Computed values

Within r2SCAN, BaPtAuAsSb (space group P4/nmm) is found to have a N(E) within ~0.4 eV of E_F of 0.324 states/eV per atom.
A zinc substitutional on cobalt (ZnCo) in TaNbCo (space group Fmmm) (substituted fraction x = 1/12) was studied in HSE06, where its N(E) within ~0.4 eV of E_F equals 0.665 states/eV per atom.
Within MGGAC, SiSn (space group I-4m2) is found to have a N(E) within ~0.4 eV of E_F of 0.037 states/eV per atom.
Fe4CoNi11 (space group P4/mmm) was studied in LDA, where its N(E) within ~0.4 eV of E_F equals 0.975 states/eV per atom, its spin polarization ratio near the Fermi energy equals -51.09 % and its largest local spin magnetic moment μ_spin equals 2.733 μ_B.
A neutral tin-on-titanium antisite (SnTi) (site 2 of 2) in Ti4SnSiN2 (space group P-6m2) (32 atoms/cell) was studied in PBEsol, where its N(E) within ~0.4 eV of E_F equals 0.565 states/eV per atom.
In4Ga2Sb5P (space group C2) was studied in PBEsol, where its N(E) within ~0.4 eV of E_F equals 0.537 states/eV per atom and its ΔE_mix vs. C2/m In2GaSb3 and C2/m In2GaP3 equals 2.011 meV per atom.
A gold substitutional on nickel (AuNi) in Cr3Ni (space group Pm-3n) (substituted fraction x = 1/8) was studied in optB88-vdW, where its N(E) within ~0.4 eV of E_F equals 1.380 states/eV per atom.
Within HSE06, a neutral vacant gallium site (VGa) (site 1 of 3) in Sc4PdGa3 (space group Pmm2) (32 atoms/cell) is found to have a N(E) within ~0.4 eV of E_F of 0.554 states/eV per atom.
A silver substitutional on palladium (AgPd) in Zr3PtPd2Zn3 (space group P31m) (substituted fraction x = 1/6) was studied in LDA, where its N(E) within ~0.4 eV of E_F equals 0.743 states/eV per atom.
A neutral vacant zinc site (VZn) (next to 2 Rh and 10 Zn) in RhZn7 (space group Fm-3m) (32 atoms/cell) was studied in vdW-DF-cx, where its N(E) within ~0.4 eV of E_F equals 0.355 states/eV per atom.
A gold substitutional on aluminum (AuAl) in Co2AlSi2 (space group P-3m1) (substituted fraction x = 1/6) was studied in r2SCAN+rVV10, where its N(E) within ~0.4 eV of E_F equals 0.370 states/eV per atom.
Within HSE06, a neutral hydrogen interstitial (H_i) in Pt3Te8 (space group R-3) (33 atoms/cell) is found to have a N(E) within ~0.4 eV of E_F of 0.335 states/eV per atom.
A palladium substitutional on copper (PdCu) (12-fold site) in Cu7Al6 (space group R-3m) (substituted fraction x = 1/28) was studied in SOGGA (remark: doubtful), where its N(E) within ~0.4 eV of E_F equals 0.305 states/eV per atom.
Within r2SCAN+SOC, a zinc substitutional on gold (ZnAu) in AuInSn (space group P63mc) (substituted fraction x = 1/8) is found to have a N(E) within ~0.4 eV of E_F of 0.387 states/eV per atom.
A neutral Ti-on-Co antisite in Ti2Co (space group I4/mcm) (24-atom cell) was studied in MS-PBEl, where its N(E) within ~0.4 eV of E_F equals 1.274 states/eV per atom.
SbAs3 (space group Fdd2) was studied in HLE17, where its N(E) within ~0.4 eV of E_F equals 0.105 states/eV per atom.